Calculated properties

Calculations on amorphous 56SiO2-44GeO2 (mol%) with r²SCAN+rVV10 (remark: a learned potential made the glass; the cells have voids) yield a harmonic specific heat at 100 K of 0.240 J g⁻¹ K⁻¹, a harmonic specific heat at 150 K of 0.358 J g⁻¹ K⁻¹, a harmonic specific heat at 200 K of 0.453 J g⁻¹ K⁻¹, a harmonic specific heat at 250 K of 0.533 J g⁻¹ K⁻¹, a harmonic specific heat at 300 K of 0.598 J g⁻¹ K⁻¹ and a harmonic specific heat at 400 K of 0.696 J g⁻¹ K⁻¹.